DFT results

When the (001) face of rock-salt YSe [Fm-3m] (d_slab = 11.4 Å) is calculated with r2SCAN, the density of states within about 0.2 eV of the Fermi energy is 0.453 states/eV per atom.

We ran HSE06 on a manganese substitutional on silver in KAg2SbS4 [I-42m] (1 out of 8) (remark: doubtful) and found that its total magnetization of the cell is 6 μ_B.

We ran PBEsol on NaLi3C2O6 [C2/m] and found that its mean clamped-ion dielectric constant is 2.467 and its orientationally averaged refractive index in the long-wavelength limit is 1.571.

When InVO4 [I4_1/a] is calculated with PBEsol, the calculated density is 5.822 g/cm3, the average nearest-neighbor distance ⟨d_NN⟩ is 1.816 Å, the a-axis length is 4.905 Å, the cell length c is 10.90 Å and the average distance d_avg from In to the 8 nearest atoms is 2.278 Å. Experimentally, InVO4 (phase not stated) has a density of 4.61 g/cm³ (crystalline phase).

When neutral antisite molybdenum on the rhenium sublattice in Re2MoO9 [Cmmm] (cell size N_atoms = 24) is calculated with PBE, the mean outward relaxation of the nearest neighbours around the defect is 0.015 Å and the maximum host-atom displacement is 0.019 Å.

We ran LDA on neutral antisite germanium on the sulfur sublattice in a sheet of Ge2SSe (cell size N_atoms = 36) (remark: doubtful: the moment doesn't fit the electron count, so bands are partly filled on this k-mesh) and found that its total magnetization of the cell is 1.435 μ_B and its largest atomic spin magnetic moment is 0.232 μ_B.

When an isolated sheet of GeBiSbTe4 [R3m] (1L) is calculated with vdW-DF (remark: doubtful: it includes the strain energy of another functional's geometry), the E_f is -0.08 eV atom⁻¹.

We ran LDA on TiIrBr6 [C2] (remark: doubtful: it includes the strain energy of another functional's geometry) and found that its E_f is -1.04 eV atom⁻¹.

When a neutral interstitial hydrogen atom in Ga3Sb2As [Imm2] (cell size N_atoms = 30) is calculated with r2SCAN, the maximum host-atom displacement is 0.519 Å.

We ran r2SCAN on the (110) face of Mo (d_slab = 11.2 Å) (remark: doubtful: it includes the strain energy of another functional's geometry) and found that its surface energy σ is 3.04 J/m2. As measured, Mo (Im-3m) has a mean surface energy of 2.6 J/m².

When a sheet of RuFeCTe [Pmn21] (1 layer) is calculated with PBE+D3(BJ), the average nearest-neighbor distance ⟨d_NN⟩ is 2.177 Å, the thickness t measured between outermost atomic centres is 5.818 Å, the a-axis length is 2.951 Å and the cell length b is 5.221 Å.

When Si3GeC4 [P-43m] is calculated with PBEsol, the static dielectric constant ε_0 is 10.6.

When the (10-10) face of RbC8 [P6/mmm] (d_slab = 4.3 Å) is calculated with PW91, the density of states within about 0.2 eV of the Fermi energy is 0.201 states/eV per atom.

We ran PBE on a sodium substitutional on magnesium in MgCd2ZnSe4 [I-4] (1 out of 4) and found that its substitutional energy is 1.84 eV.

We ran r2SCAN on PdNiSi [P31m] and found that its density of states within about 0.4 eV of the Fermi energy is 0.243 states/eV per atom.

When an isolated sheet of B4N3P [R-3m] (5 monolayers) is calculated with HSE06@PBE, the calculated bandgap energy is 3.74 eV.